- TaTiMo<sub>2</sub>Al<sub>12</sub> (space group I4/mmm), neutral tantalum-on-molybdenum antisite, vs. pure elements, 32 atoms/cell: DFT-PBEsol defect formation energy -0.18 eV
- Ba<sub>4</sub>BiI<sub>5</sub> (space group Immm), neutral barium vacancy (7-fold site), vs. pure elements, 30 atoms/cell: r2SCAN+D3(BJ)-ATM defect formation energy 4.58 eV
- Mg<sub>2</sub>ZnO<sub>3</sub> (space group Cmc2<sub>1</sub>), (100) facet, film thickness 9.8 Å: DFT-HSE06 ionization potential 6.48 eV
- TaVMoC2 (space group R3m), neutral V-on-Mo antisite, 35-atom cell: DFT-r2SCAN density of states within about 0.4 eV of the Fermi level 0.574 states/eV per atom
- CsRbMgFeH<sub>6</sub> (space group P3m1): AM05 calculated band gap 1.40 eV
- SrLaAgSTe<sub>2</sub> (space group Cmcm), bismuth substitutional on tellurium, substituted fraction x = 1/12: DFT-HSE06 calculated gap between filled and empty levels 0.000 eV
- TaNb<sub>2</sub>Mo<sub>3</sub> (space group Cmm2): DFT-r2SCAN density of states within about 0.4 eV of the Fermi level 0.708 states/eV per atom
- LaCo<sub>2</sub> (space group Fd-3m), aluminum substitutional on cobalt, substituted fraction x = 1/16: DFT-r2SCAN largest spin moment on one atom 1.157 μB
- CoC4N2H4Cl2, Si substituting for C in a sheet, 1 in 8: DFT-PBEsol (remark: doubtful: the cell isn't fully relaxed) ionization potential 4.41 eV
- Ni<sub>2</sub>AgCuIn<sub>8</sub> (space group P422), (110) facet, film thickness 13.9 Å: DFT-HSE06 calculated band gap 0.00 eV
- BaSrPtO<sub>3</sub> (space group C2/m), chlorine substitutional on oxygen (site 2 of 3), substituted fraction x = 1/18: r2SCAN+D3(BJ)-ATM substitution energy 1.68 eV
- V2ZnN (space group R-3m), (11-20) surface, 5.7 Å film: SG4 work function 3.58 eV
- HfTaSi (space group P4/nmm), (100) facet, film thickness 9.5 Å: rev-vdW-DF2 (remark: doubtful: it includes the strain energy of another functional's geometry) surface energy 2.69 J/m²
- Zr<sub>2</sub>In (space group P6<sub>3</sub>/mmc): DFT-PBEsol (remark: without LO-TO splitting) top optical phonon 207 cm⁻¹
- W3Mo5 (space group P4mm), Nb substituting for Mo (site 2 of 4), 1 in 20: DFT-PBEsol substitution energy -0.34 eV
- Hf<sub>5</sub>Si<sub>3</sub> (space group P6<sub>3</sub>/mcm), vanadium substitutional on silicon, substituted fraction x = 1/12: optB88-vdW (remark: doubtful: it includes the strain energy of another functional's geometry) substitution energy 2.51 eV
- AuPt2Te3 (space group P-3m1), substitutional Se on the Te site, on 1 of 18 sublattice sites: PET-OMat-S (machine-learned potential) substitution energy 0.03 eV
- Ni<sub>3</sub>GeSe<sub>4</sub> (space group I-42m), neutral selenium-on-germanium antisite, vs. pure elements, 32 atoms/cell: mBEEF (remark: doubtful: it includes the strain energy of another functional's geometry) defect formation energy 1.43 eV
- Ga<sub>6</sub>Al<sub>2</sub>N<sub>3</sub>As<sub>5</sub> (space group P1), phosphorus substitutional on nitrogen (site 2 of 3), substituted fraction x = 1/6: DFT-PBEsol substitution energy 0.25 eV
- Ca<sub>3</sub>Ir<sub>4</sub>Sn<sub>4</sub> (space group I-43m): SevenNet-l3i5 (machine-learned potential) shear modulus (Hill average) 12.66 GPa, Young's modulus (Hill average) 36.38 GPa, elastic constant C11 103.0 GPa, elastic constant C12 91.55 GPa, elastic constant C44 21.40 GPa, Poisson's ratio (Hill average) 0.436
- Ti<sub>4</sub>CuGa<sub>5</sub> (space group P4/m), (101) facet, film thickness 13.1 Å: optB88-vdW (remark: doubtful: it includes the strain energy of another functional's geometry) surface energy 2.07 J/m²
- laurionite-type SrHOI, (010) facet, film thickness 10.5 Å: DFT-r2SCAN surface energy 0.49 J/m²
- Hf<sub>3</sub>RhCoCuAl<sub>3</sub> (space group P-6), neutral rhodium-on-aluminum antisite, simulation box of 27 atoms: DFT-r2SCAN density of states within about 0.4 eV of the Fermi level 0.476 states/eV per atom
- Sc<sub>6</sub>Ge<sub>2</sub>PTe<sub>3</sub> (space group C2/m), (010) facet, film thickness 17.7 Å: DFT-PBEsol density of states within about 0.2 eV of the Fermi level 0.408 states/eV per atom